PBEsol run on MgBeSi₂As₄ (space group I4̄, no. 82) finished: volume = 21.0 Å³ per atom